Simulation summary

We ran r2SCAN meta-GGA on Pd5Zn2In in I4/mmm and found that its per-atom electron population of the occupied In(5p) states is 2.0 and its occupied In 5p band center relative to the Fermi level is -3.69 eV. We ran r2SCAN meta-GGA on AuAgMgLa in F4̄3m and found that its per-atom electron population of the occupied Au(5d) states is 9.6 and its occupied Au 5d band center relative to the Fermi level is -4.66 eV.